Simulation summary

TiSb₃C₈N₈H₂₀F₂₄ in P1
functional: r2SCAN+rVV10
formation energy: -1.31 eV per atom

P2-sodium cobalt oxide in P6₃/mmc, (10-12) slab, spin-restricted
functional: DFT (r2SCAN)
surface energy: 1.53 J/m²